First-principles data

- PdPtS2 (I4122): r²SCAN+rVV10 ΔE_mix vs. P42/mmc PtS and P42/mmc PdS -1.547 meV/atom